With revPBE, we obtain for tetragonal BaMnPSb (space group No. 139) a largest spin moment on one atom of 3.140 μB.

Calculations on orthorhombic CoInF5 (space group No. 63) with r²SCAN yield a largest spin moment on one atom of 2.780 μB.

With PBE+U, we obtain for tetragonal Sr2LaCr3O8 (space group No. 123) a largest spin moment on one atom of 2.840 μB.

Calculations on K2TlV3F12 (space group R-3m) with PBE+U yield a largest spin moment on one atom of 1.900 μB.